Calculations on Ba2InGa4Al3 (001) (P-4m2) (Al termination above 2 Ga and, on the other side, Ba termination above Ga) with r2SCAN meta-GGA yield an avg. surface energy γs of 1.01 J m-2 and a mean tensile surface stress averaged over in-plane directions of 0.3 N/m.
With r²SCAN+rVV10, we obtain for SnGeSe2 (P21/m) a calculated 1L band gap of 1.35 eV, a calculated smallest direct gap of the isolated layer of 1.73 eV and a calculated monolayer bandgap with SOC of 1.31 eV.
Calculations on a Cu antisite on the Ho site in orthorhombic HoCuS2 (Pnma) with r²SCAN with HSE06 band edges (remark: further charges may be stable; 4f levels left out) yield a (-/2-) thermodynamic transition level above the valence band edge of 1.07 eV and a (-/2-) thermodynamic transition level below the conduction band edge of 1.56 eV.
Calculations on a neutral Sc vacancy in Sc3RuSi3 (Pnma) (site 4c at 0.1 0.25 0.42, Sc-rich) with r2SCAN meta-GGA yield a defect formation energy of 3.49 eV.
Calculations on antisite Ge on the Mg sublattice (Ge_Mg) in Ag2MgGeS4 (I-4) with HSE06 hybrid DFT (remark: further charges may be stable) yield a (2+/0) thermodynamic transition level above the valence band edge of 1.12 eV and a (2+/0) thermodynamic transition level below the conduction band edge of 1.30 eV.
With HSE06 hybrid DFT, we obtain for Mg3WO6 (21-34) (R-3) (MgO termination above MgO2 and MgW2O5, from the bulk band edges) an ionisation energy of 7.82 eV.
With r2SCAN meta-GGA, we obtain for Hg2P3Cl (110) (C2/c) (P termination above Hg, from the bulk band edges) an ionisation energy of 5.66 eV.
With r2SCAN meta-GGA, we obtain for AgZnPO4 (021) (P21/c) (ZnO termination above AgO2, from the bulk band edges) an ionisation energy of 6.43 eV.
Calculations on a Mg atom occupying a Ga lattice site (Mg_Ga) in GaAl2N3 (Cc) with r²SCAN with HSE06 band edges (remark: further charges may be stable) yield a zero-phonon line (ZPL) for electron capture at q = 0 of 3.58 eV, a reorganization energy for electron capture by the q = 0 defect of 0.59 eV, an average phonon energy for electron capture in charge state 0 of 73 meV, a lower bound on the HR factor for electron capture at charge 0 of 8.0, a classical electron capture barrier for charge state 0 of 3.81 eV and a vertical emission energy for radiative electron capture by the 0 state of 2.99 eV.
With r2SCAN meta-GGA, we obtain for MgZr2 (01-12) (R-3m) (Mg termination above Zr and, on the other side, Zr termination above Zr) an avg. surface energy γs of 1.49 J m-2 and a mean tensile surface stress averaged over in-plane directions of 0.9 N/m.
With HSE06 hybrid DFT, we obtain for the (100) surface of Y3Cu3Sb4 (I-43d) (ending in half a plane of Y2Cu2 over 2 Sb, from the bulk band edges) an EA of 3.47 eV.
With r2SCAN meta-GGA, we obtain for the (100) surface of W5Si3 (I4/mcm) (ending in W over Si) a surface energy σ of 2.48 J m-2.
Calculations on the (10-14) surface of KCrO2 (R-3m) (ending in O over KCr) with r²SCAN+U yield a filled surface-state level above Ev of 0.15 eV and a mean in-plane tensile surface stress of 1.6 N/m.
With r²SCAN with HSE06 band edges, we obtain for an O monovacancy (V_O) in pseudowollastonite-type SrSiO3 (Wyck. 8f, x/a = 0.22, y/b = 0.41, z/c = 0.38) (remark: further charges may be stable) a zero-phonon line (ZPL) for electron capture at q = +1 of 3.48 eV, a reorganization energy for electron capture by the q = +1 defect of 1.46 eV, an average phonon energy for electron capture in charge state +1 of 69 meV, a lower bound on the HR factor for electron capture at charge +1 of 21.2, a classical electron capture barrier for charge state +1 of 0.69 eV and a vertical emission energy for radiative electron capture by the +1 state of 2.02 eV.
Calculations on the complex formed by an interstitial H atom and an O monovacancy (H_i–V_O) in zircon (ZrSiO4) with PBE0 yield a complex binding energy (isolated defects minus complex) for (V_O–H_i)••• from V_O•• + H_i• of -0.13 eV, a complex binding energy (isolated defects minus complex) for (V_O–H_i)′ from V_O× + H_i′ of 0.64 eV, a complex binding energy (isolated defects minus complex) for (V_O–H_i)′′ from V_O′ + H_i′ of 0.96 eV and a complex binding energy (isolated defects minus complex) for (V_O–H_i)′′′ from V_O′′ + H_i′ of 0.76 eV.
Calculations on an O monovacancy (v_O) in Sr2BiV3O11 (P-1) (2i site at (0.47, 0.66, 0.41)) with HSE06 hybrid DFT (remark: further charges may be stable) yield a (2+/+) thermodynamic transition level above the valence band edge of 2.38 eV and a (2+/+) thermodynamic transition level below the conduction band edge of 1.66 eV.
With r²SCAN+rVV10 with HSE06 band edges, we obtain for Cu-site Sm in sulvanite-type copper vanadium telluride (in the growth that favours it most) a formation energy for EF in the middle of the band gap of 2.52 eV.
Calculations on the (010) surface of BiRhO3 (Pnma) (ending in half a plane of BiO over O, from the bulk band edges) with HSE06 hybrid DFT yield an ionisation energy of 4.82 eV.
With r²SCAN+rVV10 with HSE06 band edges, we obtain for antisite Na on the Au sublattice (Na_Au) in Na2AuSb (Cmcm) (under the most favorable growth conditions for the defect) a formation energy for EF in the middle of the band gap of 0.64 eV.
With r²SCAN+rVV10, we obtain for SrCaZnAs2 (100) (Cmc21) (SrCaZnAs2 termination above SrCaZnAs2, from the bulk band edges) an ionisation energy of 3.94 eV.
With r²SCAN with HSE06 band edges, we obtain for Rb on Nd's site in RbNdMo2O8 (Pbcn) (in the growth that favours it most) a formation energy for EF in the middle of the band gap of 2.59 eV.
Calculations on the (001) surface of YbAg2 (I4/mmm) (ending in Ag over Yb) with r2SCAN meta-GGA yield a perpendicular relaxation of the outermost silver atoms away from the slab's central plane of -0.02 Å.
With r²SCAN with HSE06 band edges, we obtain for a Hf atom occupying an Y lattice site (Hf_Y) in orthorhombic YF3 (Pnma) a (+/0) thermodynamic transition level above the valence band edge of 7.93 eV, a (+/0) thermodynamic transition level below the conduction band edge of 2.33 eV, a (2-/3-) thermodynamic transition level above the valence band edge of 9.89 eV and a (2-/3-) thermodynamic transition level below the conduction band edge of 0.36 eV.
Calculations on a chemically disordered alloy of Al1.75Y0.25O3 (R-3c) with r2SCAN meta-GGA yield a volume of 9.1 Å³ per atom.
Calculations on Ti4GeC3 MAX phase (10-11) (Ti termination above C (out of TiC), Ge, Ti, Ti, Ti, C, C, TiC, Ti, Ge, C and Ti) with r2SCAN meta-GGA yield an electron work function of 3.46 eV.
With r2SCAN meta-GGA, we obtain for the complex formed by a Se monovacancy and a Ta atom occupying a W lattice site (V_Se–Ta_W) in 2H-WSe2 a complex binding energy (isolated defects minus complex) for (Ta_W–V_Se)′ from Ta_W′ + V_Se× of 0.07 eV.
Calculations on a Mg atom occupying a Ga lattice site (Mg_Ga) in In7GaO12 (C2/c) with r²SCAN with HSE06 band edges (remark: further charges may be stable) yield a number of unpaired electrons per defect of charge 0 of 1 and a number of unpaired electrons per defect of charge -1 of 0.00.
With r2SCAN meta-GGA, we obtain for LuYO2(O2) (Cm) an enthalpy of formation of -3.21 eV per atom.
With r2SCAN meta-GGA, we obtain for a chemically disordered alloy of Y5Si2.25Sn0.75 (P63/mcm) an energy of mixing of 13.1 meV/atom, a mixing enthalpy interaction parameter of 0.186 eV per shared site, a spin magnetisation per atom of 0.04 Bohr magnetons per atom, a ρ of 4.81 g cm⁻³ and a relative volume of mixing ΔV_mix/V_Vegard of 0.1 %.
Calculations on a C monovacancy (V_C) in Cs2C2O4 (P21/c) (Wyck. 4e, frac. coords 0.33 0.61 0.67, defect's lowest-energy growth limit) with r²SCAN with HSE06 band edges (remark: further charges may be stable) yield an energy of formation for net charge +1 with the electron chemical potential at the VBM of 2.02 eV, an energy of formation for net charge 0 with the electron chemical potential at the VBM of 3.06 eV, an energy of formation for net charge -1 with the electron chemical potential at the VBM of 5.74 eV and an energy of formation for net charge -2 with the electron chemical potential at the VBM of 10.19 eV.
With r2SCAN meta-GGA, we obtain for a random alloy of IrAs0.75Sb2.25 (Im-3) an enthalpy of formation of -0.38 eV per atom.
Calculations on NaPr2OsO6 (010) (P21/c) (O termination above O, from the bulk band edges) with HSE06 hybrid DFT (remark: 4f levels left out) yield an EA of 3.13 eV.